Calculated properties

Formula	Symmetry	Case	Theory	Result	experiment
GeSiO4	I41md, no. 109	uniaxially strained by -2% along [110]	PET-OMat-S+D3(BJ) (machine-learned potential)	average κL at 300 K 30.32 W/(m·K); phonon thermal conductivity perpendicular to the c-axis at 300 K 26.55 W/(m·K); κph ∥ c at 300 K 37.88 W/(m·K); isotropic average of the lattice thermal conductivity tensor at 300 K in the absence of isotopic disorder 31.47 W/(m·K)	-
chalcopyrite ZnSiN2	-	under biaxial strain of -1% in the (110) plane	PBEsol	static dielectric constant 9.5	-
Sb4Se4BrCl3	P3m1	-	PBEsol+D3(BJ)	calculated bandgap 0.85 eV	-
Al4Te4BrClI2	P1, no. 1	-	HSE06+D3(BJ)	orientationally averaged effective hole mass (harmonic average) 0.530 m0; maximum zone-centre phonon frequency ω_max of the modelled cell 522.7 cm-1; Al2Te2ClI–Al2Te2BrI mixing energy (Cm endmembers as reference) 0.344 meV atom⁻¹	-
MoV2Si	Ama2, no. 40	-	optB88-vdW	volume per atom 13.5 Å3/atom	-
Ga2Mg	P6/mmm, no. 191	-	PET-OMat-S (machine-learned potential)	enthalpy of formation -0.10 eV per atom	Ga2Mg (phase not stated): formation enthalpy = -27.72 kJ/mol (derived from measured fusion and liquid mixing enthalpies, fusion and mixing calorimetry)
Sn2La4Ca2PN	I4/mmm, no. 139	-	r2SCAN	softest optical mode frequency at q = 0 (negative if unstable) -26.54 cm-1	-
Ni2PtPd	P4/mmm, no. 123	-	SevenNet-0 (machine-learned potential)	enthalpy of formation -0.04 eV per atom	-